Calculated properties

## diamond (Fd-3m) with 1.56% of the C atoms replaced by B (2.8×10²¹ cm⁻³), neutral dopants in a periodic supercell, undoped r2SCAN lattice parameters, without SOC
LAK on r²SCAN geometries results
remark: not checked against measurements
scattering potential of the dopant for valence band holes (product of cell volume and r.m.s. matrix element, wave vector change 0.88 Å⁻¹, 0.72 eV from the band edge): 3 eV Å³

## gallium-doped SiGe (F-43m) with a dopant concentration of 3.7×10²⁰ atoms/cm³ (1.56% of the silicon replaced), periodically doped ordered alloy, neutral impurities, r2SCAN cell parameters from before doping, excluding SOC
LAK on r²SCAN geometries results
remark: not checked against measurements
scattering potential of the dopant for valence band holes (product of cell volume and r.m.s. matrix element, wave vector change 0.49 Å⁻¹, 0.26 eV from the band edge): 57 eV Å³

## B-doped 3C-SiC (F-43m, 4.5×10²⁰ cm⁻³, 0.926% of Si sites substituted), neutral dopants in a periodic supercell, undoped r2SCAN lattice parameters, without SOC
TASK on r²SCAN geometries results
remark: not checked against measurements
scattering potential of the dopant for valence band holes (product of cell volume and r.m.s. matrix element, wave vector change 0.48 Å⁻¹, 0.05 eV from the band edge): 58 eV Å³

## P63mc GaN containing 2.7×10²¹ cm⁻³ of Zn_Ga substitutional defects (6.25% of Ga sites), neutral dopants in a periodic supercell, undoped r2SCAN lattice parameters, without SOC
LAK on r²SCAN geometries results
remark: not checked against measurements
scattering potential of the dopant for valence band holes (product of cell volume and r.m.s. matrix element, wave vector change 0.61 Å⁻¹, 0.17 eV from the band edge): 39 eV Å³

## InAs (F-43m) with Zn on 3.7% of the In sites (6.6×10²⁰ cm⁻³), periodic array of neutral dopants, at the undoped r2SCAN+rVV10 lattice, no spin-orbit coupling
HSE06 on r²SCAN geometries results
remark: not checked against measurements
scattering potential of the dopant for valence band holes (product of cell volume and r.m.s. matrix element, wave vector change 0.60 Å⁻¹, 0.28 eV from the band edge): 12 eV Å³

## indium-doped SiGe (F-43m) with a dopant concentration of 3.7×10²⁰ atoms/cm³ (1.56% of the germanium replaced), periodically doped ordered alloy, neutral impurities, r2SCAN cell parameters from before doping, excluding SOC
DFT-r2SCAN results
remark: not checked against measurements
scattering potential of the dopant for valence band holes (product of cell volume and r.m.s. matrix element, wave vector change 0.49 Å⁻¹, 0.26 eV from the band edge): 76 eV Å³

## Ga-doped 3C-SiC (F-43m, 4.5×10²⁰ cm⁻³, 0.926% of C sites substituted), neutral dopants in a periodic supercell, undoped r2SCAN lattice parameters, without SOC
DFT-r2SCAN results
remark: not checked against measurements
scattering potential of the dopant for valence band holes (product of cell volume and r.m.s. matrix element, wave vector change 0.48 Å⁻¹, 0.05 eV from the band edge): 91 eV Å³

## gallium-doped SiGe (F-43m) with a dopant concentration of 7.3×10²⁰ atoms/cm³ (3.12% of the silicon replaced), periodically doped ordered alloy, neutral impurities, r2SCAN cell parameters from before doping, excluding SOC
TASK on r²SCAN geometries results
remark: not checked against measurements
scattering potential of the dopant for valence band holes (product of cell volume and r.m.s. matrix element, wave vector change 0.57 Å⁻¹, 0.34 eV from the band edge): 72 eV Å³

## 3C-SiC (F-43m) with B on 3.12% of the C sites (1.5×10²¹ cm⁻³), periodic array of neutral dopants, at the undoped r2SCAN lattice, no spin-orbit coupling
DFT-r2SCAN results
remark: not checked against measurements
scattering potential of the dopant for valence band holes (product of cell volume and r.m.s. matrix element, wave vector change 0.72 Å⁻¹, 0.16 eV from the band edge): 76 eV Å³

## InAs (F-43m) with Cd on 1.56% of the In sites (2.8×10²⁰ cm⁻³), periodic array of neutral dopants, at the undoped r2SCAN+rVV10 lattice, no spin-orbit coupling
LAK on r²SCAN geometries results
remark: not checked against measurements
scattering potential of the dopant for valence band holes (product of cell volume and r.m.s. matrix element, wave vector change 0.45 Å⁻¹, 0.17 eV from the band edge): 52 eV Å³

## 2H-MoSe2 (P63/mmc) with Ta on 2% of the Mo sites (3.2×10²⁰ cm⁻³), bulk layered crystal, periodic array of neutral dopants, at the undoped r2SCAN+rVV10 lattice, no spin-orbit coupling
r²SCAN on r²SCAN+rVV10 geometries results
remark: not checked against measurements
scattering potential of the dopant for valence band holes (product of cell volume and r.m.s. matrix element, wave vector change 0.44 Å⁻¹, 0.25 eV from the band edge): 120 eV Å³

## c-Ge (Fd-3m) containing 1.4×10²¹ Al atoms per cm³ on lattice sites (3.12 at.%), periodic neutral impurities, r2SCAN lattice of the undoped host, spin-orbit coupling neglected, conduction band minimum taken at the L point
TASK on r²SCAN geometries results
remark: not checked against measurements
scattering potential of the dopant for valence band holes (product of cell volume and r.m.s. matrix element, wave vector change 0.78 Å⁻¹, 0.40 eV from the band edge): 72 eV Å³